Within HSE06+D3(BJ), a (11-20) film of MgHgI2 (about 8 Å thick (on the ordered crystal's own axes), with Br for the outermost I) is found to have a calculated min. direct gap of 2.584 eV. Within r²SCAN+rVV10, a W-on-In substitution in hexagonal GaInO<sub>3</sub> (P6<sub>3</sub>/mmc) (1 in every 8 substituted) (remark: doubtful: the moment doesn't fit the electron count, so bands are partly filled on this k-mesh) is found to have a total magnetization of the cell of 2.854 μ_B and a highest spin moment of any atom of 2.129 μ_B. Within r²SCAN+rVV10, a Ga-on-Co substitution in CdCo<sub>2</sub>F<sub>6</sub> (P-31m) (1 in every 6 substituted) is found to have a substitutional energy of -0.29 eV. The (110) surface plane of CoRuSc<sub>2</sub> (Fm-3m) (t<sub>film</sub> = 6.6 Å) was studied in HSE12s, where its DOS within ~0.2 eV of E<sub>F</sub> equals 0.674 states/eV per atom.